{"formula": "Co3Pt2Cu3", "sg": "P4mm, no. 99", "case": "shear strain of +5.4% between the [001] and [110] directions", "xc": "DFT (LDA)", "calculated E_g [eV]": 0.00}
{"formula": "beta-silicon nitride", "sg": "P6_3/m, no. 176", "case": "starting from the P63 structure", "xc": "PBE0@PBE", "calculated E_g [eV]": 6.49, "measured": "Si3N4 (amorphous): band gap 5.0 eV (298 K)"}
{"formula": "CoNiSe2", "sg": "P-3m1, no. 164", "xc": "DFT-r2SCAN", "calculated E_g [eV]": 0.00}
{"formula": "Ba2S3", "sg": "I4_1md, no. 109", "xc": "GW (G0W0@PBE)", "calculated E_g [eV]": 2.95}
{"formula": "rutile tin dioxide", "xc": "DFT (LDA)", "calculated E_g [eV]": 1.09, "measured": "band gap 3.5 eV (approximate)"}
{"formula": "W2Mo2S3Te5", "sg": "Pm, no. 6", "case": "biaxially strained by -2.4% in the (001) plane", "xc": "rev-vdW-DF2", "calculated E_g [eV]": 0.17}
{"formula": "AuCu2Sn", "sg": "Amm2, no. 38", "xc": "DFT-PBEsol", "calculated E_g [eV]": 0.00}
{"formula": "Ru2PtNi", "sg": "P4mm", "case": "+1.2% biaxial strain in the (001) plane", "xc": "DFT-PBEsol", "calculated E_g [eV]": 0.00}